Computed values

formula, space group, system, method, remark, result, lab value
orthorhombic C5TaTc4WZr4(100) slab, "Pma2, orthorhombic", -, DFT (PBEsol), -, workfunction 4.2 eV, -
hexagonal LaO3Tl, "P63/mmc, hexagonal", -, hybrid DFT (HSE06), -, computed bandgap 2.4 eV, -
triclinic Mn2O7W, "P-1, triclinic", -, r²SCAN+U+rVV10, -, D_calc 6.72 g/cm³; E_compound − E_competing phases 54 meV atom⁻¹, -
cubic FeRh3Sc4, "Im-3m, cubic", -, DFT (r2SCAN), -, average volume per atom 17 Å3/atom, -
monoclinic Mo3Te5, "C2/m, monoclinic", -, r²SCAN+rVV10, -, E_form -0.3 eV/atom, -
monoclinic CoSi(102) slab, "P21/c, monoclinic", non-spin-polarized, DFT (r2SCAN), -, surface energy 2.1 J m⁻², -
W2Co3Si, P63/mmc, "double counting: fixed, bands: pbesol, kelvin: 600", PBEsol+DMFT at 600 K with a fixed double counting, -, "proportion of states on the magnetic ions at the poorer edge of the DMFT band gap, defined as 0 if the gap is absent or set by a broad band 0.00 %", -
orthorhombic Lu2O7Zr2, "Amm2, orthorhombic", -, DFT (r2SCAN), -, shear modulus 78 GPa; modulus of elasticity 206 GPa, -
monoclinic Li2N5Ti2V, "Cc, monoclinic", -, DFT (r2SCAN), -, computed direct band gap 1.58 eV, -
orthorhombic Bi2O3, "Fdd2, orthorhombic", -, DFT (r2SCAN), -, D_calc 8.77 g/cm³; E_compound − E_competing phases 86 meV atom⁻¹; cohesion energy 3.81 eV/atom, "Bi2O3 (P21/c): cohesive energy = 1735.6 kJ/mol, or 3.5977 eV per atom (298 K, enthalpy of atomisation at 298.15 K); Bi2O3 (α (bismite), P21/c): density = 9.371 g/cm³ (298 K, X-ray density)"
monoclinic Mn3CH, "C2, monoclinic", -, DFT (r2SCAN), -, shear modulus 82 GPa; modulus of elasticity 202 GPa, -
ScPtGe2As5, P21/m, -, r²SCAN+rVV10, -, E_form -0.4 eV/atom, -
monoclinic AgS2Tl(010) slab, "P2/c, monoclinic", -, DFT (r2SCAN), -, surface energy 0.2 J m⁻², -
monoclinic Fe2MoO5, "P21/m, monoclinic", -, r²SCAN+U, -, μ₀M (noncollinearity allowed) 0.00 T; net moment per magnetic atom from an unconstrained noncollinear calculation 0.00 μB, -
monoclinic Ga2MgO6Si, "P21/c, monoclinic", -, DFT (r2SCAN), -, average volume per atom 10 Å3/atom, -
orthorhombic B2Fe3Mn, "Pmmn, orthorhombic", -, DFT (r2SCAN), -, net magnetization 1.6 μ_B/atom, -
monoclinic CuO7TaW, "C2/m, monoclinic", -, r²SCAN+rVV10, -, E_form -2.0 eV/atom, -
orthorhombic Ca2HMn2N3, "Cmcm, orthorhombic", -, DFT (r2SCAN), -, D_calc 4.01 g/cm³; E_compound − E_competing phases 72 meV atom⁻¹; cohesion energy 4.20 eV/atom, -
tetragonal FePd6Tm, "P4/mmm, tetragonal", -, "PBEsol+DMFT at 600 K with a fixed double counting, paramagnetic", 4f levels left out, charge gap of the paramagnetic DMFT solution 0.0 eV, -
tetragonal Se3Th2, "P-4m2, tetragonal", -, DFT (r2SCAN), -, D_calc 8.48 g/cm³; E_compound − E_competing phases 55 meV atom⁻¹; cohesion energy 5.80 eV/atom; DOS at EF 0.50 per eV per atom, -
orthorhombic Bi3RhTi, "Cmmm, orthorhombic", -, r²SCAN+rVV10, -, D_calc 10.22 g/cm³; E_compound − E_competing phases 142 meV atom⁻¹; cohesion energy 3.90 eV/atom; DOS at EF 0.47 per eV per atom, -
rhombohedral C2N4NaTi, "R-3m, rhombohedral", -, DFT (r2SCAN), -, compression modulus 83 GPa, -
triclinic Ba4O18Sn3Sr2Tc3, "P-1, triclinic", -, hybrid DFT (HSE06), -, computed bandgap 2.9 eV, -
trigonal Cd3S2Se(01-11) slab, "P-3m1, trigonal", -, r²SCAN+rVV10, -, surface energy 0.6 J m⁻², -